First-principles data

[HSE06] Bi2MgTe4 (R-3m): calculated direct band gap = 1.01 eV
[HSE06] tetragonal CuGa2AsS2 (I-4m2, No. 119): calculated direct band gap = 1.20 eV
[HSE06] TlCuZrS3 (Cmcm): calculated direct band gap = 1.57 eV
[HSE06] triclinic AuIn3O6 (P-1, No. 2): calculated direct band gap = 3.01 eV
[HSE06] Li2SrSiO4 (P3121): calculated direct band gap = 6.74 eV, calculated band gap in the presence of spin-orbit coupling = 6.52 eV
[HSE06] β-NaFeO2-type CdGeN2: calculated direct band gap = 2.26 eV, calculated band gap in the presence of spin-orbit coupling = 2.26 eV
[r2SCANh] Pb3O4 (P42/mbc): calculated direct band gap = 2.24 eV, calculated band gap in the presence of spin-orbit coupling = 2.11 eV, ρ_calc = 8.74 g/cc, E_hull (compound itself excluded from the hull) = -30 meV per atom; vs lab value: band gap = 2.25 eV (red lead), density = 9.1 g/cm³ (298 K)
[r2SCANh] rhombohedral Y6IrO12 (R-3, No. 148): calculated direct band gap = 2.01 eV, calculated band gap in the presence of spin-orbit coupling = 1.82 eV, ρ_calc = 5.98 g/cc, E_hull (compound itself excluded from the hull) = -16 meV per atom
[HSE06] monoclinic Na3MoN3 (Cc, No. 9): calculated direct band gap = 2.55 eV, ρ_calc = 3.25 g/cc, E_hull (compound itself excluded from the hull) = -57 meV per atom
[HSE06] trigonal Ga2SeS (P-3m1, No. 164): calculated direct band gap = 2.27 eV
[HSE06] Magnéli phase V5O9: calculated direct band gap = 0.82 eV; vs lab value: band gap = 0.2 eV
[r2SCAN+rVV10] ThPtSn (F-43m): calculated direct band gap = 0.94 eV
[HSE06] tetragonal Sr2GaTaO6 (I4/m, No. 87): calculated direct band gap = 5.70 eV
[HSE06] orthorhombic Ca2HfO4 (Pbca, No. 61): calculated direct band gap = 6.16 eV
[r2SCAN0] cubic Ba2HoNbO6 (Fm-3m, No. 225) (remark: 4f levels left out): calculated direct band gap = 5.67 eV
[HSE06] rhombohedral Cs4MgF6 (R-3c, No. 167): calculated direct band gap = 7.22 eV, calculated band gap in the presence of spin-orbit coupling = 7.20 eV